Si2Ge3C3 in Cm by rev-vdW-DF2 -> Si5C3–Ge5C3 mixing energy (I-42m endmembers as reference) 49.86 meV per atom